Calculated properties

When a Ta-on-Ti substitution in TiPtS4 (space group P-3m1, no. 164) (1 in 4) is calculated with DFT-LDA, the DOS near E_F (about ±0.4 eV) is 0.298 states/eV per atom.
We ran r2SCAN+rVV10 on a neutral Mo monovacancy (site 4 of 4) in Nb2Mo3 (space group P4/mmm, no. 123) (40-atom cell, Mo-rich) (remark: doubtful: it includes the strain energy of another functional's geometry) and found that its ΔE_f is 3.4 eV.
We ran HSE06 hybrid DFT on a Ga-on-In substitution (site 1 of 3) in Y2PdIn8 (space group P4/mmm, no. 123) (1 in 24) and found that its DOS near E_F (about ±0.4 eV) is 0.304 states/eV per atom.
We ran PET-OMat-S+D3(BJ) (machine-learned potential) on Bi2Sb4S3Te6 (space group Cm, no. 8) and found that its E_form is -0.2 eV per atom.
When HfNbS2Te2 (space group P2/m) is calculated with rVV10, the E_form is -1.0 eV per atom.
We ran MACE-MPA-0 (machine-learned potential) on a neutral Ru monovacancy in RuCo2Cu (space group P4/mmm, no. 123) (32-atom cell, from the pure elements) and found that its ΔE_f is 1.0 eV.
We ran HSE06 hybrid DFT on a Si-on-P substitution in In4PAs3 (space group Pm, no. 6) (1 in 4) and found that its calculated widest gap in the density of states around E_F is 0.587 eV and its calculated HOMO-LUMO energy gap ΔE_HL is 0.000 eV.
When a neutral C monovacancy in La3TlC (space group Pm-3m, no. 221) (35-atom cell, from the pure elements) is calculated with r2SCAN meta-GGA, the ΔE_f is 0.1 eV.
We ran HSE06 hybrid DFT on the (100) surface of WCo3 (space group Pmmn) (4.0 Å film) and found that its vacuum work function is 4.9 eV.
We ran r2SCAN meta-GGA on Si substituting for C (site 2 of 2) in Hf5Ga2C3 (space group C2/m) (1 in 9) and found that its lattice constant a is 5.774 Å, its unit-cell parameter b is 3.333 Å, its lattice parameter c is 16.70 Å, its mean distance between the dopant and its 6 nearest neighbours is 2.485 Å and its change in cell volume per atom is 3.022 %.
We ran TASK on the (0001) surface plane of ScIr2Ga4 (space group R-3m, no. 166) (20.7 Å film) and found that its vacuum work function is 4.0 eV.
We ran HSE06 hybrid DFT on La4PTe3 (space group C2/m, no. 12) and found that its calculated VBM–CBM gap is 0.0 eV.